{"compound": "free-standing (100) slab of tetragonal (P42/nmc) Hf0.5Zr0.5O2 with 8 cation layers", "system": "planes indexed in a 3.6 × 3.6 × 5.2 Å lattice, alternating hafnium and zirconium planes, 2 F replacing oxygen at each of 2 site(s) per 37 Å² per face", "method": "LDA on r2SCAN+rVV10 geometries", "remark": "not checked against measurements; it may have no barrier to the lower form; rough, as the bare film leaves this phase; only metastable", "formation energy of the F-substituted slab from the clean slab and HF with loss of H2O, per O replaced by 2 F (negative if favourable) [eV]": -2.131}
{"compound": "slab model of the orthorhombic Pca21 HfO2 (001) surface (free-standing, 6 cation layers)", "system": "polar along c, each face carrying 3 H2O per 26 Å² cell, with 1 H⁺ fewer on the positive face and 1 more on the negative face", "method": "one-shot HSE06 on r2SCAN+rVV10 orbitals and geometries", "remark": "not checked against measurements; rough, as the bare film leaves this phase", "ΔE_ads per cell for H2O on the clean film (negative for exothermic adsorption) [eV]": -5.730}